{"compound": "Mo4O24P5", "space_group": "Cc", "method": "r²SCAN+U shifted to the HSE06 gap", "RI (long-wavelength limit)": 1.98, "high-frequency dielectric constant": 3.92, "real part of the complex refractive index at 589 nm": 2.07, "double refraction at long wavelengths": 0.056, "optical anisotropy Δn (589 nm)": 0.132, "direct absorption onset at α = 1 μm⁻¹ [eV]": 1.44}
{"compound": "Al5C3N", "space_group": "P6_3/mmc", "method": "r²SCAN shifted to the HSE06 gap", "RI (long-wavelength limit)": 2.49, "high-frequency dielectric constant": 6.18, "real part of the complex refractive index at 589 nm": 2.59, "double refraction at long wavelengths": 0.145, "optical anisotropy Δn (589 nm)": 0.170, "direct absorption onset at α = 1 μm⁻¹ [eV]": 3.82}
{"compound": "KZnRuCl6 (potassium zinc ruthenium chloride)", "space_group": "P312", "method": "r²SCAN+rVV10 shifted to the HSE06 gap", "RI (long-wavelength limit)": 1.87, "high-frequency dielectric constant": 3.49, "real part of the complex refractive index at 589 nm": 2.16, "double refraction at long wavelengths": 0.084, "optical anisotropy Δn (589 nm)": 0.402, "direct absorption onset at α = 1 μm⁻¹ [eV]": 2.07}
{"compound": "filled skutterudite Fe4NpP12", "method": "r²SCAN shifted to the HSE06 gap", "RI (long-wavelength limit)": 4.39, "high-frequency dielectric constant": 19.3, "real part of the complex refractive index at 589 nm": 4.81, "direct absorption onset at α = 1 μm⁻¹ [eV]": 0.81, "calculated energy difference ΔE (absorption onset minus band gap) [eV]": 0.18, "direct absorption onset at α = 10 μm⁻¹ [eV]": 1.45}
{"compound": "ordered Ga0.75Al0.25Sb", "space_group": "P-43m", "method": "r²SCAN+rVV10 shifted to the HSE06 gap", "RI (long-wavelength limit)": 3.55, "high-frequency dielectric constant": 12.6, "real part of the complex refractive index at 589 nm": 4.59, "direct absorption onset at α = 1 μm⁻¹ [eV]": 1.16, "calculated energy difference ΔE (absorption onset minus band gap) [eV]": 0.10, "direct absorption onset at α = 10 μm⁻¹ [eV]": 2.18}
{"compound": "KCuO2", "space_group": "Cmcm", "method": "r²SCAN shifted to the HSE06 gap", "RI (long-wavelength limit)": 1.87, "high-frequency dielectric constant": 3.50, "real part of the complex refractive index at 589 nm": 1.95, "double refraction at long wavelengths": 0.609, "optical anisotropy Δn (589 nm)": 0.731, "Abbe number": 14}
{"compound": "UFrSbO6", "space_group": "Imma", "method": "r²SCAN shifted to the HSE06 gap", "RI (long-wavelength limit)": 1.97, "high-frequency dielectric constant": 3.86, "real part of the complex refractive index at 589 nm": 2.02, "double refraction at long wavelengths": 0.014, "optical anisotropy Δn (589 nm)": 0.020, "Abbe number": 23}
{"compound": "C12H9BrO", "space_group": "Cc", "method": "r²SCAN+rVV10 shifted to the HSE06 gap", "RI (long-wavelength limit)": 1.81, "high-frequency dielectric constant": 3.27, "real part of the complex refractive index at 589 nm": 1.86, "double refraction at long wavelengths": 0.367, "optical anisotropy Δn (589 nm)": 0.414, "Abbe number": 22}
{"compound": "Sr2PdF6 (strontium palladium fluoride)", "space_group": "Cmce", "method": "r²SCAN shifted to the HSE06 gap", "RI (long-wavelength limit)": 1.54, "high-frequency dielectric constant": 2.38, "real part of the complex refractive index at 589 nm": 1.56, "double refraction at long wavelengths": 0.037, "optical anisotropy Δn (589 nm)": 0.040, "Abbe number": 63}
{"compound": "PbCPH6Br3", "space_group": "Pm", "method": "r²SCAN shifted to the HSE06 gap + spin-orbit coupling", "RI (long-wavelength limit)": 2.18, "high-frequency dielectric constant": 4.76, "real part of the complex refractive index at 589 nm": 2.44, "double refraction at long wavelengths": 0.091, "optical anisotropy Δn (589 nm)": 0.139, "direct absorption onset at α = 1 μm⁻¹ [eV]": 1.36}
{"compound": "RbAgPb2Br6 (rubidium silver lead bromide)", "space_group": "R3", "method": "r²SCAN+rVV10 shifted to the HSE06 gap", "RI (long-wavelength limit)": 2.09, "high-frequency dielectric constant": 4.36, "real part of the complex refractive index at 589 nm": 2.20, "double refraction at long wavelengths": 0.009, "optical anisotropy Δn (589 nm)": 0.009, "Abbe number": 12}
{"compound": "FeY2SbO7", "space_group": "Imma", "method": "r²SCAN+U shifted to the HSE06 gap", "RI (long-wavelength limit)": 2.01, "high-frequency dielectric constant": 4.05, "real part of the complex refractive index at 589 nm": 2.06, "double refraction at long wavelengths": 0.061, "optical anisotropy Δn (589 nm)": 0.077, "Abbe number": 27}